Calculations on the Σ59 (553)[1-10] symmetric tilt grain boundary in diamond-cubic Si with DFT-PBEsol (remark: not checked against measurements; may depend on the cell's size) yield a work of separation into two free surfaces of 2.89 J m-2.